Computed values

ZnRu<sub>2</sub>Si (P4/mmm) was studied in PET-OMAD-S (machine-learned potential), where its Voigt–Reuss–Hill shear modulus equals 95.43 GPa, its Young's modulus (Voigt–Reuss–Hill average) equals 248.9 GPa, its elastic constant C<sub>11</sub> equals 328.6 GPa, its elastic constant C<sub>12</sub> equals 179.6 GPa, its elastic constant C<sub>13</sub> equals 153.1 GPa and its elastic constant C<sub>33</sub> equals 285.6 GPa.
Within PBEsol, GeSi<sub>9</sub> (Cm) is found to have a Voigt–Reuss–Hill shear modulus of 60.64 GPa, a Young's modulus (Voigt–Reuss–Hill average) of 148.9 GPa, a Hill-averaged Poisson ratio of 0.228 and an estimated Vickers hardness (empirical correlation) of 9.156 GPa.
Within Stillinger-Weber (force field), Zn<sub>5</sub>SeTe<sub>4</sub> (R3m) is found to have a Voigt–Reuss–Hill shear modulus of 24.31 GPa, a Young's modulus (Voigt–Reuss–Hill average) of 64.37 GPa, an elastic constant C<sub>11</sub> of 96.21 GPa, an elastic constant C<sub>12</sub> of 46.35 GPa, an elastic constant C<sub>13</sub> of 41.57 GPa and an elastic constant C<sub>33</sub> of 97.55 GPa.
Within PBE+D3(BJ), SnZrS<sub>4</sub> (P2/m) (remark: doubtful) is found to have a Voigt–Reuss–Hill shear modulus of 20.54 GPa, a Young's modulus (Voigt–Reuss–Hill average) of 51.63 GPa and a Hill-averaged Poisson ratio of 0.257.